Calculated properties

ilmenite-type MgMnO₃
functional: r2SCAN+rVV10
formation energy: -2.51 eV per atom

HfNiBi (F4̄3m)
functional: r2SCAN+rVV10
formation energy: -0.25 eV per atom

Sr₂PdCu (P6₃/mmc)
functional: r2SCAN+rVV10
formation energy: -0.31 eV per atom

Sc5NbN6 (C2/m)
functional: DFT (r2SCAN)
formation energy: -2.05 eV per atom